DFT results

Calculations on a (111) slab of Cu3Au-type Pt3Pb with r2SCAN yield an adsorption energy of whole H2S in r2SCAN of -0.54 eV. Calculations on a (100) slab of CoNiSn3 (No. 58) with r2SCAN yield an adsorption energy of whole H2S in r2SCAN of -0.16 eV. With r2SCAN, we obtain for a (001) slab of Mg5Pt6Tl (No. 129) an adsorption energy of whole H2S in r2SCAN of -0.11 eV. Calculations on the (100) surface of Pd5IrTe4 (C2) with r2SCAN yield an adsorption energy of whole H2S in r2SCAN of -0.47 eV. Calculations on the (111) surface of NiBe3 (Pm-3m) with r2SCAN yield an adsorption energy of whole H2S in r2SCAN of -0.25 eV. Calculations on a (0001) slab of Ni4As3P2 (No. 187) with r2SCAN yield an adsorption energy of whole H2S in r2SCAN of -0.13 eV. Calculations on a (111) slab of L12 Pd3Pb with r2SCAN yield an adsorption energy of whole H2S in r2SCAN of -0.72 eV. Calculations on a (0001) slab of CoNi2 (No. 164) with r2SCAN yield an adsorption energy of whole H2S in r2SCAN of -0.48 eV. With r2SCAN, we obtain for the (100) surface of PdAs3 (Im-3) an adsorption energy of whole H2S in r2SCAN of -0.24 eV. Calculations on a (001) slab of Mn2Pd5Pb (No. 12) with r2SCAN yield an adsorption energy of whole H2S in r2SCAN of -0.27 eV. Calculations on the (100) surface of PdAsP (Pbcn) with r2SCAN yield an adsorption energy of whole H2S in r2SCAN of -0.16 eV. With r2SCAN, we obtain for a (0001) slab of Ni2Ge (No. 194) an adsorption energy of whole H2S in r2SCAN of -1.08 eV. Calculations on a (100) slab of Pd3As2P4 (No. 61) with r2SCAN yield an adsorption energy of whole H2S in r2SCAN of -0.35 eV. With r2SCAN, we obtain for a (100) slab of PtHg2 (No. 123) an adsorption energy of whole H2S in r2SCAN of -0.26 eV. Calculations on a (001) slab of Mg5RhPd5Pb (No. 129) with r2SCAN yield an adsorption energy of whole H2S in r2SCAN of -0.16 eV. Calculations on a (001) slab of NiP (No. 61) with r2SCAN yield an adsorption energy of whole H2S in r2SCAN of -0.42 eV.